{"formula": "ZrGeH2", "sg": "Pmm2", "xc": "DFT (PBE)", "calculated electronic band gap [eV]": 0.0}
{"formula": "MoSeTe", "sg": "P-3m1", "xc": "HSE06@PBE", "calculated electronic band gap [eV]": 0.8}